Calculated properties

compound & symmetry & functional & ΔH_f [eV/atom] \\
\hline
C3Sn & P-4m2 & DFT-r2SCAN & 1.47 \\
tetragonal lanthanum platinum nickel silicide (LaPtNiSi2) & I4mm & revPBE & -0.82 \\